We ran r2SCAN+U and HSE06 on MnGeS3O12 [R3c] and found that its maximum e_31,f of a clamped film is 0.26 C/m2 and its highest figure of merit for piezoelectric energy harvesting is 1.2 GPa.

We ran r2SCAN+rVV10 and r2SCAN on Au2BaGeSeS3 [P1] and found that its maximum e_31,f of a clamped film is 0.30 C/m2 and its highest figure of merit for piezoelectric energy harvesting is 0.76 GPa.